Computed values

[optB88-vdW//rev-vdW-DF2] the reaction Pt(MeCp)(CH3)3(g) + SiH2Cl2(g) → PtSi(s) + cyclo[C(CH2)CHCHCHCH](g) + 3/2 C2H4(g) + 2 H2(g) + 2 HCl(g) (remark: this method missed its lab check, putting depositions too far uphill): ZPE-uncorrected reaction energy (electronic energies only) = 1.79 eV, thermodynamic driving force as ΔG of reaction at 200 °C, each gas at 1 bar = -1.43 eV, thermodynamic driving force as ΔG of reaction at 300 °C, each gas at 1 bar = -1.99 eV, thermodynamic driving force as ΔG of reaction at 400 °C, each gas at 1 bar = -2.56 eV
[rev-vdW-DF2] reaction Mo(CH2CHCH2)4(g) + NH3(g) → Mo(s) + 11/3 CH3CHCH2(g) + HCN(g) (remark: this method missed its lab check, putting depositions too far uphill): ZPE-uncorrected reaction energy (electronic energies only) = 0.16 eV, thermodynamic driving force as ΔG of reaction at 200 °C, each gas at 1 bar = -2.72 eV, thermodynamic driving force as ΔG of reaction at 300 °C, each gas at 1 bar = -3.28 eV, thermodynamic driving force as ΔG of reaction at 400 °C, each gas at 1 bar = -3.82 eV
[RPBE//rev-vdW-DF2] the reaction Co(Me-amd)2(g) + 2 SiH4(g) → CoSi2(s) + HMe-amd(g) + CH3NCNCH3(g) + 1/2 C2H4(g) + 4 H2(g), HMe-amd: N,N'-dimethylacetamidine, Me-amd: N,N'-dimethylacetamidinate (remark: this method missed its lab check, putting depositions too far uphill): ZPE-uncorrected reaction energy (electronic energies only) = -1.26 eV, thermodynamic driving force as ΔG of reaction at 200 °C, each gas at 1 bar = -3.38 eV, thermodynamic driving force as ΔG of reaction at 300 °C, each gas at 1 bar = -3.78 eV, thermodynamic driving force as ΔG of reaction at 400 °C, each gas at 1 bar = -4.19 eV
[optB88-vdW//rev-vdW-DF2] overall reaction TaI5(g) + (13/4) SiH2Cl2(g) = TaSi2(s) + (5/4) SiI4(g) + (13/2) HCl(g) (remark: this method missed its lab check, putting depositions too far uphill): ZPE-uncorrected reaction energy (electronic energies only) = 4.25 eV, thermodynamic driving force as ΔG of reaction at 200 °C, each gas at 1 bar = 2.20 eV, thermodynamic driving force as ΔG of reaction at 300 °C, each gas at 1 bar = 1.80 eV, thermodynamic driving force as ΔG of reaction at 400 °C, each gas at 1 bar = 1.40 eV